GeHfO₄ (space group Cmmm)
functional: DFT (PBE)
minimum optical phonon frequency ω_min at the Γ point (imaginary modes negative): 135.4 cm-1

Zn4TeSe3 (space group P-43m)
functional: DFT (PBEsol)
bulk modulus: 61 GPa

CoFe₂Ni(100) surface (space group I4̄m2), 5.2 Å thick film
functional: DFT (PBEsol)
E_vac − EF: 4.66 eV

Li (space group Fm-3m)
functional: DFT (PBEsol)
lattice parameter a: 4.334 angstrom
crystal density: 0.566 g/cm3
average nearest-neighbour interatomic distance: 3.065 angstrom
shortest interatomic contact: 3.065 angstrom
experiment: a = 4.4 Å (fcc, 78 K, cold worked), density 0.5445 g/cm³ (ccp, 78 K)

C₂Ge₅Si₃(010) surface (space group Cm), 3.7 Å thick film
functional: PET-MAD-S 1.6 (machine-learned potential)
surface energy per unit area: 0.81 J/m2

AgBiMo₂O₈ (space group I4̄), substitutional vanadium impurity at the Mo site (site 1 of 2), on 1 of 4 sublattice sites
functional: DFT (PBE)
total spin magnetic moment of the cell: 0.999 μ_B
highest spin magnetic moment among all atomic sites: 0.229 μ_B

As₂GeZn(112̄0) surface (space group R3m), 6.0 Å thick film
functional: DFT (PBE)
E_vac − EF: 5.09 eV

ScB7N8 (space group Cm), neutral N vacancy (site 5 of 8), 48-atom cell
functional: DFT (PBE)
remark: doubtful
total spin magnetic moment of the cell: 0.333 μ_B
highest spin magnetic moment among all atomic sites: 0.130 μ_B

Al₂GaN₃ (space group Cmc2₁), neutral Ga-on-Al antisite defect (site 2 of 2), cell size N_atoms = 48
functional: DFT (r2SCAN)
average nearest-neighbor outward relaxation at the defect site: 0.049 angstrom
maximum host-atom displacement: 0.054 angstrom

alpha-CdSO4 (space group Pmn21), (100) surface, 16.3 Å film
functional: DFT (PBE)
remark: doubtful: it includes the strain energy of another functional's geometry
surface energy per unit area: 0.31 J/m2

HfN (space group Fm3̄m), substitutional Ti impurity at the Hf site, on 1 of 16 sublattice sites
functional: MACE-MPA-0 (machine-learned potential)
ΔE_sub: 0.07 eV

C₃HfNbTa (space group Imm2), neutral Hf-on-Ta antisite defect, cell size N_atoms = 30
functional: DFT (r2SCAN)
average nearest-neighbor outward relaxation at the defect site: 0.032 angstrom
maximum host-atom displacement: 0.035 angstrom

Au₂Ba (space group P6/mmm)
functional: DFT (r2SCAN)
remark: doubtful
DOS near EF (about ±0.2 eV): 0.284 states/eV per atom

CuLa₂Si (space group P4/mmm)
functional: DFT (PBE)
heat of formation: -0.34 eV per atom

TiSnSe4 (space group Imma), (110) surface, 7.8 Å film
functional: DFT (PBE)
ionisation energy: 5.68 eV

Cd₂MgO₃ (space group P3̄m1), neutral Cd vacancy, 24-atom supercell, elemental reference states
functional: SevenNet-l3i5 (machine-learned potential)
defect formation enthalpy ΔHf: 3.43 eV